PW91 run on PbBi (P4/mmm), (110) slab, 7.5 Å thick film (remark: doubtful: it includes the strain energy of another functional's geometry) finished: surface energy = 0.35 J/m2
EAM (force field) run on ZrTaMo (Cmmm), (010) slab, 20.8 Å thick film finished: surface energy = 1.78 J/m2
RPBE run on HfO2 (Pca21), (100) surface, 7.8 Å film (remark: doubtful: it includes the strain energy of another functional's geometry) finished: surface energy = 0.86 J/m2
DFT-r2SCAN run on LiSc (P4/nmm), (100) slab, 4.8 Å thick film (remark: doubtful: it includes the strain energy of another functional's geometry) finished: surface energy = 0.84 J/m2
PET-OMat-S (machine-learned potential) run on cobalt disilicide (CoSi2) (P4/mmm), (110) slab, 7.6 Å thick film finished: surface energy = 1.04 J/m2
DFT-r2SCAN run on NiCu2 (Fm-3m), (311) surface, 11.4 Å film (remark: doubtful: it includes the strain energy of another functional's geometry) finished: surface energy = 1.75 J/m2
EAM (force field) run on Cu3Al4 (C2/m), (100) slab, 8.7 Å thick film finished: surface energy = 1.22 J/m2
DFT-PBE run on HfNi2Si2 (I4/mmm), (100) slab, 3.7 Å thick film (remark: doubtful: it includes the strain energy of another functional's geometry) finished: surface energy = 2.04 J/m2
WC run on TiMoC2 (R-3m), (11-20) slab, 9.1 Å thick film (remark: doubtful: it includes the strain energy of another functional's geometry) finished: surface energy = 3.27 J/m2
DFT-PBE run on rubidium hexafluoroarsenate(V) (RbAsF6) (R-3), (11-20) slab, 7.8 Å thick film finished: surface energy = 0.07 J/m2
PET-OMat-S (machine-learned potential) run on Cd4As2S (P3m1), (11-20) surface, 4.4 Å film finished: surface energy = 0.14 J/m2
DFT-PBE run on alpha-HGaO2 (Pnma), (010) slab, 7.4 Å thick film (remark: doubtful: it includes the strain energy of another functional's geometry) finished: surface energy = 1.33 J/m2
EAM (force field) run on Cu2Al3 (P-3m1), (0001) slab, 20.0 Å thick film finished: surface energy = 0.99 J/m2
WC run on SrCd2P2 (P-3m1), (0001) slab, 22.0 Å thick film (remark: doubtful: it includes the strain energy of another functional's geometry) finished: surface energy = 0.55 J/m2
DFT-PBEsol run on WGeSi (Cmcm), (100) slab, 6.9 Å thick film finished: surface energy = 2.20 J/m2
DFT-PBEsol run on Si4C3Ge (Cm), (010) slab, 4.8 Å thick film (remark: doubtful: it includes the strain energy of another functional's geometry) finished: surface energy = 1.48 J/m2